| compound | symmetry | method | result |
|---|---|---|---|
| ordered Ga0.8Al0.2As | #82 | PET-OMAD-S (machine-learned potential) | isotropic shear modulus μ (Hill approximation) 37.08 GPa; aggregate Young's modulus Y (VRH) 93.31 GPa; Poisson's ratio from the Hill-averaged bulk and shear moduli 0.258; Vickers hardness HV from an empirical formula 5.599 GPa; longitudinal acoustic velocity (polycrystalline average) 4.788 km/s; transverse acoustic velocity vT in polycrystalline form 2.734 km/s |
| ScIr2RhB2 | Cmmm | PET-OMat-S (machine-learned potential) | isotropic shear modulus μ (Hill approximation) 118.2 GPa; aggregate Young's modulus Y (VRH) 305.0 GPa; Poisson's ratio from the Hill-averaged bulk and shear moduli 0.291; longitudinal acoustic velocity (polycrystalline average) 5.816 km/s; transverse acoustic velocity vT in polycrystalline form 3.159 km/s; ΘD (elastic) 446.9 K |